Computed values

Crystal; Space group; Case; Method; Remark; Result
the Σ9 (114)[1-10] symmetric tilt grain boundary in rock-salt HfN; -; -; GGA-PBEsol; not checked against measurements; grain boundary energy 2.380 J/m²
freestanding (100)-oriented film of rocksalt MgO (Fm-3m, 7 cation layers thick); -; 3×3 cell, bare, doped with 1 Ca for Mg per 79 Å² cell, dopants in the second cation layer; PBEsol on r2SCAN+rVV10 geometries; the same calculation in r2SCAN+rVV10 missed its lab check; segregation energy from the film's middle (negative if favorable) -0.034 eV per Ca
B substituting for one Ni atom at a depth of 2.1 Å in Al/Ni-terminated NiAl(110); -; B relaxes off the site; rev-vdW-DF2; -; "height of B above the clean surface's top atoms -1.29 Å; displacement of B from the lattice site 1.10 Å; distance from B to the nearest Ni 2.14 Å; distance from B to the nearest Al 2.22 Å; Bader charge of B -1.03 e; largest displacement of a host atom 0.74 Å"
clean Cu(111); -; "C atom (bonded to 3 H and O; one of 3 alike) of intact adsorbed Si(nPr)(OMe)3, coverage 0.67 per nm²"; PBEsol ΔSCF on r2SCAN+rVV10 geometries; not checked against measurements; core-level C 1s binding-energy shift (relative to C bonded to 3 H and O in gaseous Si(nPr)(OMe)3, after adding the adsorbate-free surface's work function) -0.74 eV
bixbyite In2O3; Ia-3; Mo on In's site next to interstitial O, charge +3, C1 symmetry, atom: the defect's O, with 1 O, 1 Mo and 1 In as neighbours; r²SCAN; the defect has a further local mode, which wasn't calculated; "on-site force constant (stiffest axis, with all other atoms held) 29.7 eV/Å²; on-site force constant (middle axis, with all other atoms held) 14.9 eV/Å²; on-site force constant (softest axis, with all other atoms held) 5.47 eV/Å²"
ligand redistribution Rh(CH2CHCH2)3(g) + AlCl3(g) → Rh(CH2CHCH2)2Cl(g) + Al(CH2CHCH2)Cl2(g); -; -; r2SCAN-D4//ωB97X-D3(BJ); not checked against measurements; transition-state enthalpy at 298 K (relative to the separated reactants, singlet path, step 1 of 2) -49.6 kJ/mol
amorphous In-Ga mixed oxide with a molar In-to-Ga ratio of 3:1; -; O atom (bonded to 1 In and 2 Ga at 1.82 to 2.15 Å) (the lower in coupling of 2 such), defect-free, quenched sample 4; r2SCAN with semicore states; "such values missed their lab check; a learned potential made the glass"; quadrupole coupling C_Q of ¹⁷O -5.41 MHz
reaction Ru(dmbd)(CO)3* + O* → Ru(dmbd)(CO)2* + CO2* on Ru(10-11); -; dmbd: 2,3-dimethylbutadiene; r2SCAN+rVV10//rev-vdW-DF2; "the same calculation in rev-vdW-DF2 missed its lab check; only an estimate, as no saddle converged"; activation barrier from the separately adsorbed reactants 1.80 eV
SiF2(a) → SiF(a) + F(a) on the Ir(211) facet; -; -; r2SCAN+rVV10//rev-vdW-DF2; the same calculation in rev-vdW-DF2 missed its lab check; "activation barrier from the adsorbed reactant 0.71 eV; energy of the transition state relative to the gas-phase reactant -3.28 eV"
ZnO; P63mc; Ga on Zn's site at the prismatic stacking fault on (11-20), with a shift of 1/2[1-101], charge +1; HSE06 on r2SCAN geometries; not checked against measurements; "segregation energy (on the site nearest the fault plane, negative if bound) 0.053 eV; segregation energy (on the lowest site near the fault, negative if bound) -0.082 eV"
a-HfO2 functionalized with OH at 6.7 groups/nm²; -; C atom (bonded to 3 H and C) of intact adsorbed acetic acid, coverage 0.84 per nm²; r2SCAN ΔSCF on r2SCAN+rVV10 geometries; "not checked against measurements; one small patch, and a learned potential made the glass"; "core-level C 1s binding-energy shift (relative to C bonded to 3 H and C in gaseous AcOH) -0.87 eV; initial-state part of the C 1s shift (relative to C bonded to 3 H and C in gaseous AcOH) 0.34 eV; final-state (screening) part of the C 1s shift (relative to C bonded to 3 H and C in gaseous AcOH) -1.21 eV"
Ni; Fm-3m; O migration by the interstitial mechanism, ferromagnetic; PBEsol on rescaled RPBE geometries; the same calculation in RPBE missed its lab check on diffusivities; "migration barrier for diffusion in three dimensions (without zero-point energy) 0.81 eV; migration barrier for diffusion in three dimensions (with zero-point energy from RPBE) 0.80 eV"